Calculated properties

Compound & Symmetry & Theory & Remark & Formation energy [eV per atom] \\
\hline
NiIn$_6$Bi$_2$ & P$\bar{6}$2m, hexagonal & N12 & doubtful: it includes the strain energy of another functional's geometry & -0.01 \\
KAsSeO6 & P312 & r2SCAN & - & -1.23 \\